First-principles data

When the Na2LiN3O6 (010) surface (Imm2, No. 44) (10.3 Å thick) is calculated with revPBE (remark: doubtful: it includes the strain energy of another functional's geometry), the E_surf is 0.1 J m⁻².
We ran DFT (PBE) on the ordered Hf0.5Ti0.5Si (010) surface (Pmc2_1, No. 26) (15.4 Å thick) and found that its mean nearest-neighbour distance is 2.522 angstrom, its film thickness (nucleus to nucleus) is 14.46 angstrom and its shortest nearest-neighbor distance is 2.388 angstrom.
We ran PBE+D3(BJ) on the cubic silver(I) oxide (111) surface (Pn-3m, No. 224) (8.2 Å thick) and found that its electron affinity χ is 4.6 eV.
When an As_S center (next to 3 Mo) in TiMoS2Se2 (P3m1, No. 156) (12.5% As doping) is calculated with r2SCAN+D3(BJ), the electronic density of states near the Fermi level (within about 0.4 eV) is 0.371 states/eV per atom.
When ordered Al0.625Ga0.375As0.5Sb0.5 (Pm, No. 6) is calculated with DFT (PBEsol), the ΔH_mix relative to Ga2AsSb (R3m) and Al2AsSb (R3m) is 12.98 meV per atom.
When cobalt monosilicide (Pnma, No. 62) is calculated with MACE-MPA-0 (machine-learned potential), the atomic volume is 12 Å3/atom.
We ran DFT (PBEsol) on a N_O center in CaPd3O4 (Pm-3n, No. 223) (1 of 16 replaced) and found that its substitution energy E_sub is 2.8 eV.
We ran DFT (PBE) on a V_Pd (q = 0) center in AuCu3-type MgPd3 (32-atom host supercell) (remark: doubtful) and found that its electronic density of states near the Fermi level (within about 0.4 eV) is 0.785 states/eV per atom.
We ran DFT (PBEsol) on the (100) surface of Mg4ZnO5 (C2/m) (12.9 Å film) and found that its electron affinity χ is 4.1 eV.
We ran DFT (PBEsol) on ordered YAl0.5Ga0.5O3 (R3, No. 146) and found that its theoretical energy gap is 4.9 eV.
When a 2D form of iron oxychloride (Pmmn, No. 59) (2L) is calculated with LDA+U, the maximum site-projected spin moment is 4.088 μ_B.
We ran r2SCAN+rVV10 on ordered GeS0.25Te0.75 (Pm, No. 6) (remark: doubtful: the gap is so narrow that the bands may be inverted) and found that its harmonic mean of the directional hole effective masses is 0.115 mₑ.
When the zinc-blende aluminum arsenide (110) surface (F-43m, No. 216) (18.2 Å thick) is calculated with DFT (PBEsol), the electron affinity χ is 4.5 eV. Experiment gives AlAs (F-43m) an electron affinity of 3.5 eV (approximate value).
When ordered Hf0.5Zr0.5N (P4/mmm, No. 123) is calculated with DFT (PBEsol), the electronic density of states near the Fermi level (within about 0.4 eV) is 0.315 states/eV per atom and the ΔH_mix relative to HfN (Fm-3m) and ZrN (Fm-3m) is 2.890 meV per atom.
When a Ta_Hf center in t-hafnia (1 of 8 replaced) is calculated with DFT (PBE), the M_tot per cell is 0.999 μ_B and the maximum site-projected spin moment is 0.688 μ_B.
We ran DFT (PBEsol) on the ordered In0.6Ga0.4As0.8Sb0.2 (100) surface (Imm2, No. 44) (4.2 Å thick) and found that its E_surf is 0.5 J m⁻².
When a V_Hf (q = 0) center (site 1 of 3) in TiHf3C3N (R3m, No. 160) (32-atom host supercell) is calculated with DFT (PBE), the average outward displacement of the defect's nearest neighbors is 0.073 angstrom and the maximum host-atom displacement is 0.081 angstrom.
When the Y3In2N5 (11-20) surface (R-3m, No. 166) (5.2 Å thick) is calculated with DFT (r2SCAN), the electron affinity χ is 3.2 eV.
When Al2Ga4Se3S3 (Cm) is calculated with PET-OMat-S+D3(BJ) (machine-learned potential), the Voigt–Reuss–Hill shear modulus is 19.32 GPa, the aggregate Young's modulus Y (VRH) is 48.26 GPa, the frequency of the highest optical mode at Γ in the computed cell is 425.1 1/cm and the isotropic Poisson ratio (VRH) is 0.249.
When a 2D form of HfPtS2Te2 (Pm, No. 6) (layer count 1) is calculated with SevenNet-0 (machine-learned potential) (remark: doubtful: it includes the strain energy of another functional's geometry), the E_form is -0.8 eV per atom.
When the PdNiBi2 (10-10) surface (P-3m1, No. 164) (11.0 Å thick) is calculated with DFT (PBE), the electronic density of states near the Fermi level (within about 0.2 eV) is 0.697 states/eV per atom.
When a 2D form of ordered SnS1.5Se0.5 (Pmn2_1, No. 31) (2L) is calculated with PBE+D3(BJ) (remark: doubtful), the electron affinity χ is 5.1 eV.
When S substituting for N (site 2 of 2) in δ-MoN (P63mc) (1 in 16) is calculated with DFT (PBE), the electronic density of states near the Fermi level (within about 0.4 eV) is 0.421 states/eV per atom.
We ran DFT (r2SCAN) on W6C5 (C2/m) and found that its electronic density of states near the Fermi level (within about 0.4 eV) is 0.315 states/eV per atom.